Task: estimate the RPBE result for W at the symmetric (11-22)[1-100] tilt GB in Ru (hcp) (1.06 solutes per nm² of boundary) (remark: the same calculation in r2SCAN missed its lab check).
Answer: segregation energy from its most stable site in bulk Ru (negative if bound) (most stable site) -0.15 eV